Simulation summary

| Formula | Space group | System | Method | Remark | Result |
|---|---|---|---|---|---|
| Sn(OH)₃-OSn(OH)₃ + HF₂⁻ + NH₄⁺ reaction (aqueous, Sn-O cleavage, SnO₂ cluster model) | - | via initial addition of the incoming ligand to the metal, 1 M etchant as a preformed complex, 3 added explicit waters | B3LYP-D4/C-PCM | this method missed its lab check; the metal has fewer neighbors than in many solids, so may react far more easily than its film; the metal may hold too few waters; ωB97M-V's barriers on metals are below measured ones; forms with a further bridge, which can be much lower, were left out | Gibbs energy rise at 25 °C (between the two points that set ωB97M-V's barrier) 52.2 kJ/mol |
| α-quartz SiO₂ | - | point defect Au(Si), charge -2, spin 1/2, about C1 symmetry, nucleus: O with 2 Si at 1.61 to 1.62 Å, 3.49 Å from the atom with the most spin | r2SCAN on HSE06 geometries | - | quadrupole coupling eQVzz/h of ¹⁷O -5.20 MHz; net spin on the atom (in its Voronoi cell) 0.013 electrons |
| WSi2 | I4/mmm | F on Si's site | RPBE + defect scattering theory | not checked against measurements; only the initial slope, as a whole at.% may add far less; may not be converged with the cell's size | residual resistivity in the dilute limit (averaged over directions) 149 μΩ cm per at.% |
| the gas-phase reaction GaMe2Ph → GaMe2 + Ph | - | - | ωB97M-V//PBE0-D3(BJ) | not checked against measurements | bond dissociation enthalpy at 298 K 365.8 kJ/mol; Gibbs energy of reaction at 298 K and 1 bar 313 kJ/mol; Gibbs energy of reaction at 500 K and 1 bar 275 kJ/mol; Gibbs energy of reaction at 700 K and 1 bar 237 kJ/mol |